Calculated properties

RuAg3Ca2O6 (C2/m) was studied in r²SCAN, where its formation energy from the elements equals -1.54 eV per atom. Within r²SCAN, Rh6Ni5V (Immm) is found to have a Ni–Rh nearest-neighbor distance of 2.57 Å and a V–Rh nearest-neighbor distance of 2.57 Å. RuCo2Mn (P4/mmm) was studied in r²SCAN, where its interband imaginary permittivity ε″ at 3 eV equals 19 and its interband imaginary permittivity ε″ at 5 eV equals 7.5. Within r²SCAN, Sn3ZnSr2 (Pmm2) is found to have a ρλ along the worst axis of 36.2 ×10⁻¹⁶ Ω m². SrCa2Cu6 (P6/mmm) was studied in r²SCAN, where its unsigned quadrupole coupling constant (QCC) of Ca equals 1.32 MHz, its highest NQR transition frequency for Ca equals 0.284 MHz, its electric field gradient Vzz at Cu equals 3.94 ×10²¹ V/m², its asymmetry parameter η of the Cu EFG tensor equals 0.36, its unsigned quadrupole coupling constant (QCC) of Cu equals 20.9 MHz and its highest NQR transition frequency for Cu equals 10.7 MHz. Within r²SCAN+rVV10, BiY8As3Te4 (R-3m) is found to have a mean Bader atomic volume of yttrium of 16.6 Å3, a mean Bader atomic volume of bismuth of 40.9 Å3, a mean Bader atomic volume of arsenic of 34.7 Å3 and a mean Bader atomic volume of tellurium of 40.8 Å3. Rh3Ir2Cu (P4/mmm) was studied in r²SCAN, where its interband ε2 averaged over 800–2500 nm equals 88. Within r²SCAN, Cr4Mo5V (P4/mmm) is found to have a magnetic moment of 0.10 μB per atom. CuNiCaGe2 (I-4m2) was studied in r²SCAN, where its ρλ along the worst axis equals 10.7 ×10⁻¹⁶ Ω m². TaSi (P2_13) was studied in r²SCAN, where its N(EF) equals 0.30 per eV per atom. Within r²SCAN, Pu3CaCs4O12 (Im-3m) is found to have a distance to the convex hull of 43 meV/atom, a cohesive energy of 5.01 eV per atom, a mass density of 7.38 g/cm^3 and an E_form (SOC) of -2.646 eV per atom. Within r²SCAN, tungsten monohydride (WH) (P6_3/mmc) is found to have a mean Bader atomic volume of tungsten of 14.2 Å3 and a mean Bader atomic volume of hydrogen of 3.3 Å3.